DFT results

According to DFT-HSE06, NaAgPtF6 in P312 has a calculated band gap of 3.66 eV.